* 4H-carborundum, complex formed by B on the Si site and Cl on the C site, polytype 4H, defect charge +2, positions: Si (4-fold C coordination, 1.88-1.89 Å) and C (4-fold Si coordination, 1.88-1.90 Å): r²SCAN (remark: such values missed their lab check) initial-state C 1s core-level binding-energy shift relative to the perfect crystal, averaged over 3 atoms 2.1 Å from the defect center 0.86 eV, initial-state Si 2p core-level binding-energy shift relative to the perfect crystal, averaged over 3 atoms 2.9 Å from the defect center 1.62 eV, initial-state Si 2p core-level binding-energy shift relative to the perfect crystal, averaged over 5 atoms 3.1 Å from the defect center 0.71 eV, initial-state C 1s core-level binding-energy shift relative to the perfect crystal, averaged over 4 atoms 3.3 Å from the defect center 1.02 eV, initial-state Si 2p core-level binding-energy shift relative to the perfect crystal, averaged over 3 atoms 3.7 Å from the defect center 0.55 eV, initial-state C 1s core-level binding energy shift relative to the pristine crystal for an atom 4.2 Å from the defect center 1.02 eV